{"formula": "an isolated pair of neutral Sr and Nb atoms", "case": "lowest electronic state found, relative to the separate atoms", "xc": "scalar-relativistic CCSD(T)", "remark": "not checked against measurements; less sure, as one determinant describes the pair poorly", "pair potential V(r) at r = 2.2 Å [eV]": 1.061, "pair potential V(r) at r = 2.4 Å [eV]": 0.090, "pair potential V(r) at r = 2.6 Å [eV]": -0.395}
{"formula": "gas-phase reaction Y(iBu)3 → Y(iBu)2 + iBu", "xc": "a collision-limit estimate on PBE0-D3(BJ)", "remark": "not checked against measurements", "log10 of the upper limit to the high-pressure-limit rate constant (s⁻¹) at 200 °C": -9.6, "log10 of the upper limit to the high-pressure-limit rate constant (s⁻¹) at 300 °C": -4.3, "log10 of the upper limit to the high-pressure-limit rate constant (s⁻¹) at 400 °C": -0.6}
{"formula": "[Si(C4H3O6)(OH)3]²⁻ in aqueous solution", "case": "trigonal bipyramidal, singlet, ligand bound by 1 alcohol O and 1 carboxyl O, protonated at alcohol O; ligand, in any protonation state: L-tartrate", "xc": "ωB97M-V/SMD//B3LYP-D4 with no outer waters", "IAO partial charge of Si [e]": 1.87, "intrinsic atomic orbital charge on the L-tartrate ligand [e]": -2.25, "mean IAO fragment charge per hydroxido ligand [e]": -0.54, "most positive H atomic charge (IAO) [e]": 0.405}
{"formula": "indium zinc oxide (amorphous, 1 In per 1 Zn)", "case": "O atom (bonded to 4 In; 3.07 Å from the defect) at interstitial H (charge -1; as a hydroxyl; nearest metals In at 2.3 Å, In at 2.7 Å, Zn at 2.8 Å, In at 2.8 Å and Zn at 3.0 Å)", "xc": "DFT (r2SCAN)", "remark": "such values missed their lab check; a learned potential made the glass; it may ionize in a larger cell; metals trap two of the electrons, and in HSE06 such forms are almost never as stable as charge +1; includes a lasting rearrangement of the glass", "¹⁷O quadrupole coupling constant (C_Q) [MHz]": -2.09, "asymmetry η_Q of the quadrupole coupling tensor": 0.76}
{"formula": "dissociative attachment of a free electron to an isolated AgO molecule producing Ag and O⁻", "xc": "ωB97M-V//ωB97X-D3(BJ)", "remark": "not checked against measurements", "0 K thermochemical limit for the reaction [eV]": 0.63}
{"formula": "the gas-phase dissociative electron attachment e⁻ + CuCp(NH3) → CuCp⁻ + NH3", "xc": "r2SCAN-D4//ωB97X-D3(BJ)", "remark": "not checked against measurements; a structure keeps a stray imaginary mode", "0 K thermochemical limit for the reaction [eV]": 0.60}
{"formula": "AlEt3 adsorbed on bare NiSi(010), in the setting Pnma, whose b is the shortest axis", "case": "coverage 0.89 per nm², reacted: split into AlC4H10 (on Ni) and C2H5 (on Si), 1 Al-C bond opened", "xc": "rev-vdW-DF2", "remark": "not checked against measurements; the thin slab distorts; counts from the monomer, though the vapour can be largely dimers; the surface is metastable, as it has a lower form; other products may be lower", "reactive adsorption energy relative to the gas-phase molecule (negative = exothermic) [eV]": -2.59}
{"formula": "fluorine interstitial (F_i) in amorphous In-Zn oxide with In:Zn = 2:1", "case": "site of a threefold-coordinated fluoride anion at charge -1, F bound to In at 2.13 Å and Zn at 2.25 and 2.30 Å, E_F at the bottom of the conduction band, with respect to ½F2", "xc": "DFT (r2SCAN)", "remark": "a learned potential made the glass; not checked against measurements; one site in one model", "formation energy in charge state -1 [eV]": -2.95}
{"formula": "diamond cubic Si", "sg": "Fd-3m", "case": "Au on Si's site next to interstitial C, charge -2, spin 1/2, about Cs symmetry, nucleus: Si with 4 Si at 2.33 to 2.37 Å, 3.29 Å from the atom with the most spin, mean of 2 alike", "xc": "hybrid DFT (HSE06)", "N↑ − N↓ in the atom's Voronoi cell [electrons]": 0.048, "s-orbital spin population in the atom's PAW sphere [electrons]": 0.008, "atomic p spin population ρ_p (PAW sphere) [electrons]": 0.018}
{"formula": "gas-phase dissociative ionization e⁻ + HCOOMe → CH3OCO⁺ + H + 2 e⁻", "case": "parent molecule: methyl formate", "xc": "ωB97M-V//ωB97X-D3(BJ)", "0 K thermochemical limit for the reaction [eV]": 11.53}
{"formula": "a-SiO2 (4.1 OH/nm²)", "case": "C atom (in a molecule with no bond to the surface; bonded to H and 2 C; one of 5 alike) of intact adsorbed PhSH, adsorbate coverage of 0.69 per nm²", "xc": "r2SCAN on r2SCAN+rVV10 geometries", "remark": "one small patch, and a learned potential made the glass; the surface is metastable, as it has a lower form", "Bader atomic charge q(C) in the electronic ground state [e]": 0.10, "atoms-in-molecules (AIM) charge on C with the core vacancy present and its charge counted [e]": -1.23, "increase in the adsorbate's Bader electron population with the core hole (an overestimate of the charge transfer)": 0.07, "peak-to-peak variation of the initial-state carbon 1s shift among like atoms [eV]": 0.26}
{"formula": "MoO2(NH)Cl* + H* → MoO2(NH)* + HCl* on the Mo/N-terminated β-Mo2N(001) surface", "xc": "optB88-vdW//rev-vdW-DF2", "remark": "this method puts whole depositions too far uphill; the program warned about an electronic state", "reaction energy at infinite separation of the adsorbed species [eV]": 2.08}
{"formula": "La on the Zn site at the 180° domain boundary on the (21-30) plane in wurtzite ZnO", "case": "IDB* wall with one kink per 2.5 unit cells, moving by kink propagation, q = +1, wall area per defect 89 Å²", "xc": "HSE06 on r2SCAN+rVV10 geometries", "remark": "not checked against measurements; uncorrected for its images' field, which can attract the wall", "defect–wall interaction energy, with attraction counted as positive [eV]": 0.070, "abs(E_domain 1 − E_domain 2) of the defect [eV]": 0.001}
{"formula": "oxygen vacancy near the SiO2/GaN(1-100) interface", "case": "d = 3.5 Å from interface 2 into a-SiO2, local coordination 2 × Si", "xc": "DFT (r2SCAN)", "remark": "one site in one model; shallow levels aren't counted", "equilibrium charge state with E_F = E_VBM of GaN [e]": 2, "q (E_F at GaN CBM) [e]": 0.00}
{"formula": "hexagonal Ru", "sg": "P6_3/mmc", "case": "(0001)[1-100] shear at a constant hydrostatic pressure of 8 GPa, other stress components relaxed, stress and strain relative to the hydrostatic state", "xc": "RPBE", "true shear stress at a shear strain of 17.5% [GPa]": 9.57}
{"formula": "SiGe (F-43m) with Ga on 6.25% of the Ge sites (1.5×10²¹ cm⁻³)", "case": "ordered alloy, periodic array of neutral dopants, at the undoped r2SCAN lattice, no spin-orbit coupling", "xc": "HSE06 on r2SCAN geometries", "remark": "not checked against measurements", "Fermi velocity relative to that of the undoped band, corrected for supercell zone folding": 1.01, "band-unfolding weight on the Fermi surface [%]": 87, "Ga character of the band at the Fermi surface [%]": 7.5, "contribution of the replaced host atom to the band at the Fermi surface before doping [%]": 3.7}